Calculated properties

crystal  space group  theory  energy of mixing from CdCO3 and ZnCO3 in the R-3c structure [meV/atom]
ZnCdC2O6  R-3  PBEsol+D3(BJ)  -0.353